Cu2 O4 Zn1 (I41/amd), -1.5% (100) biaxial strain, out-of-plane dimension fixed / DFT (PBEsol) / strain energy per atom 3.980 meV/atom / ⟨σ∥⟩ (tension positive) -3.526 GPa
Ni2In3 (P-3m1), +2% biaxial strain in the (0001) plane / DFT (PBEsol) (remark: doubtful) / strain energy per atom 8.846 meV/atom
B6 P1 (R-3m), (10-10) biaxial strain, ε = -1% / CHGNet 0.3.0 (machine-learned potential) / strain energy per atom 1.343 meV/atom / ⟨σ∥⟩ (tension positive) -2.381 GPa
S4 Sn1 Zr1, sheet, +1% in-plane biaxial strain / DFT (LDA) / strain energy per atom 2.062 meV/atom / average in-plane stress (tensile positive) 0.853 N/m
Ti1 W1 (Cmmm), [010] axis strained uniaxially by -3% / EAM (force field) / strain energy per atom 11.89 meV/atom / uniaxial stress σ (positive in tension) -7.524 GPa
C2 N4 Ti3 V3 (C2/m), +2.4% (001) biaxial strain, out-of-plane dimension fixed / PET-OMat-S (machine-learned potential) / strain energy per atom 19.12 meV/atom / ⟨σ∥⟩ (tension positive) 12.79 GPa
Ba1 O9 Sr2 Ti3 (P-3m1), +2.25% (0001) biaxial strain, out-of-plane dimension fixed / DFT (PBEsol) / strain energy per atom 15.32 meV/atom / ⟨σ∥⟩ (tension positive) 8.992 GPa
Ga-II (I-43d), [111] axis strained uniaxially by -1.6% / PET-OMat-S (machine-learned potential) / strain energy per atom -4.722 meV/atom / uniaxial stress σ (positive in tension) 0.726 GPa
As2 In4 N1 P1 (Cm), (001) biaxial strain, ε = +0.8% / DFT (LDA) / strain energy per atom 0.929 meV/atom / ⟨σ∥⟩ (tension positive) 0.769 GPa
Ce1 Cs1 O2 (P4/mmm), [001] axis strained uniaxially by +1% / PET-OMat-S (machine-learned potential) / strain energy per atom 0.358 meV/atom / uniaxial stress σ (positive in tension) 0.362 GPa
Mg1 O4 Si1 Zn1 (Imma), [010] axis strained uniaxially by +2.4% / rigid-ion Morse (force field) / strain energy per atom 4.237 meV/atom / uniaxial stress σ (positive in tension) 5.825 GPa
Al1 F6 K2 Na1 (Fm-3m), (111) biaxial strain, ε = -0.75% / DFT (LDA) / strain energy per atom 0.547 meV/atom / ⟨σ∥⟩ (tension positive) -0.941 GPa
Bi1 Li4 Nb2 O12 Ta1 (R3), [0001] axis strained uniaxially by +3% / r²SCAN+D3(BJ) / strain energy per atom 6.334 meV/atom / uniaxial stress σ (positive in tension) 6.443 GPa
GeSi3 (Imm2), +0.5% biaxial strain in the (010) plane / SevenNet-0 (machine-learned potential) / strain energy per atom 0.503 meV/atom / ⟨σ∥⟩ (tension positive) 0.743 GPa
rutile HfO2 (P42/mnm), (001) biaxial strain, ε = +2% / PET-MAD-S 1.6+D3(BJ) (machine-learned potential) / strain energy per atom 11.25 meV/atom / ⟨σ∥⟩ (tension positive) 7.026 GPa
tetradymite-type Sb2SeTe2 (R-3m), +2.4% uniaxial strain along [0001] / PBE+D3(BJ) / strain energy per atom 1.729 meV/atom / uniaxial stress σ (positive in tension) 0.776 GPa